When KGeO6I (P312) is calculated with MACE-MPA-0 (machine-learned potential), the formation energy from the elements is -1.27 eV/atom.
We ran r2SCAN+rVV10+SOC on SrTaF7 (P21/m) and found that its formation energy from the elements is -3.86 eV/atom.
When Ti5Pt (Cmmm) is calculated with vdW-DF-cx (remark: doubtful: it includes the strain energy of another functional's geometry), the formation energy from the elements is -0.37 eV/atom.
When Sr3CaGe2S8 (C2) is calculated with DFT-r2SCAN, the formation energy from the elements is -1.59 eV/atom.
We ran TM on B19 VPt (remark: doubtful: it includes the strain energy of another functional's geometry) and found that its formation energy from the elements is -0.55 eV/atom.
When LaScP (I4/mmm) is calculated with r2SCAN-L (remark: doubtful: it includes the strain energy of another functional's geometry), the formation energy from the elements is -1.12 eV/atom.
We ran SCAN+rVV10 on SrIr2Si2 (P4/nmm) (remark: doubtful: it includes the strain energy of another functional's geometry) and found that its formation energy from the elements is -0.90 eV/atom.
When TaMo3W4B4 (Amm2) is calculated with PET-OMat-S (machine-learned potential), the formation energy from the elements is -0.32 eV/atom.
When CoPt2Ni3 (P-3m1) is calculated with r2SCAN+rVV10 (remark: doubtful: it includes the strain energy of another functional's geometry), the formation energy from the elements is 0.00 eV/atom.
When CsRbMgCrH6 (P3m1) is calculated with SevenNet-l3i5 (machine-learned potential), the formation energy from the elements is -0.19 eV/atom.
When Fe3S (I-4) is calculated with DFT-PBEsol, the formation energy from the elements is -0.21 eV/atom.
When B3AlNAsP2 (Pm) is calculated with DFT-HSE06, the formation energy from the elements is -0.38 eV/atom.